At the r²SCAN level, Mg2PtO4 in P4_122, tetragonal shows a theoretical band gap of 2.4 eV. According to HSE06, PtZr2N2 in P-3m1, trigonal has a theoretical band gap of 0.0 eV. According to HSE06, ordered Na0.2Li0.8H in R-3m, rhombohedral has a theoretical band gap of 4.5 eV. According to r²SCAN, YHfRu2 in Fm-3m has a theoretical band gap of 0.0 eV. According to GW (G₀W₀@r²SCAN), Tl4In3AlS8 in Cc, monoclinic (start: r²SCAN) has a theoretical band gap of 3.0 eV. According to r²SCAN, Co8N in Fm-3m, cubic has a theoretical band gap of 0.0 eV. According to HSE06, GdGe39AsSe32S7 in P1, triclinic has a theoretical band gap of 1.5 eV. At the DD-r²SCANH with spin-orbit coupling level, CsAlW2O8 in Cmcm, orthorhombic shows a theoretical band gap of 5.2 eV. According to HSE06, La3O4Cl in P4/mmm has a theoretical band gap of 3.9 eV. At the HSE06 level, type-VIII clathrate Si shows a theoretical band gap of 1.9 eV. When Si (diamond-type) is measured, the band gap is 1.1 eV (indirect). At the HSE06 level, NaY2Al3Hf2O12 in I4_1/acd, tetragonal shows a theoretical band gap of 6.2 eV. According to DD-r²SCANH with spin-orbit coupling, CuBe3AlO5 in R-3m, rhombohedral has a theoretical band gap of 4.6 eV.